SCAN+rVV10 gives Hg3InGa2Te3I3 (P31m) a mixing energy relative to HgGaTeI and HgInTeI in the P3m1 structure of 0.380 meV/atom.